Computed values

Task: estimate the SG4 result for GaSbO3 (R3m) (at 1.5 GPa).
Answer: calculated smallest direct gap 3.293 eV

Task: estimate the PBEsol result for BaGa2O4 (P2_1, no. 4) (same cell size and shape as SrGa2O4).
Answer: calculated smallest direct gap 3.361 eV

Q: What does MS1 give for rutile GeO2 (+4.5% shear deformation between [001] and [110])?
A: The calculated smallest direct gap is 2.168 eV.
Experimentally, unstrained GeO2 (rutile, P42/mnm) has a band gap of 4.68 eV.

Task: estimate the DD-RSH-CAM result for α-B (R-3m, no. 166).
Answer: calculated smallest direct gap 2.520 eV
In the lab, B (amorphous) shows a smallest direct gap of 1.38 eV (film, from spectral dependence of imaginary permittivity, optical constants).